formula & symmetry & system & functional & electronic DOS in a window of about ±0.2 eV centered on the Fermi energy [states/eV per atom] \\
\hline
YZr5N6 & C2/m & (010) surface, 9.7 Å film & r²SCAN+SOC & 0.341 \\